Computed values

HSE06-D3(BJ)//r²SCAN+rVV10 run on SiO₂(101) surface in the α-cristobalite phase with a silanol number of 4.9 OH/nm² (single silanols), etch step (*O)TiF3 + HF(g) + H2O(g) → *OH + H2O(g) + TiF4(g) (HF breaking the last Ti-O back bond, with H2O as the proton's relay; once the site has reacted with 2 HF; Ti in place of the reacting Si atom; the site also has a dative bond to *OH), 1.63 nm² surface cell finished: theoretical gap of the thin slab with its surface states (before the step) = 5.86 eV, highest occupied level of the slab (before the step, relative to vacuum) = -9.14 eV, lowest unoccupied level of the slab (before the step, relative to vacuum) = -3.28 eV, theoretical gap of the thin slab with its surface states (after the step, with any gaseous product gone) = 7.46 eV, highest occupied level of the slab (after the step, with any gaseous product gone, relative to vacuum) = -8.91 eV, lowest unoccupied level of the slab (after the step, with any gaseous product gone, relative to vacuum) = -1.45 eV
HSE06-D3(BJ)//r²SCAN+rVV10 run on NH₂/NH-terminated a-Si₃N₄ (4.3 NH₂ nm⁻², 4.3 NH nm⁻²), etch step (*N)2(*NH)Si(NH2) + HF(g) + NH3(g) → (*N)2(*NH)SiF + NH3(g) + NH3(g) (HF replacing NH2, with NH3 as the proton's relay), Si site, reactant r(Si-N) = 1.71, 1.71, 1.81, 1.85 Å, rupture of the 1.71 Å bond, A_cell = 1.16 nm² (remark: its edge-sharing tetrahedra may be unusually reactive; one patch of a glass that a learned potential made; one site of one small amorphous model; the surface is metastable, as it has a lower form) finished: theoretical gap of the thin slab with its surface states (after the step, with any gaseous product gone) = 4.68 eV, highest occupied level of the slab (after the step, with any gaseous product gone, relative to vacuum) = -5.50 eV, lowest unoccupied level of the slab (after the step, with any gaseous product gone, relative to vacuum) = -0.82 eV